First-principles data

Nb2N (P-31m), O migration by the interstitial mechanism, at the highest saddle for diffusion within the (001) plane, O next to 4 Nb; DFT (r2SCAN); shortest O-Nb interatomic distance: 2.00 Å; O offset from the nearest ideal Nb position: 1.55 Å; site-to-site distance d for the O jump: 1.74 Å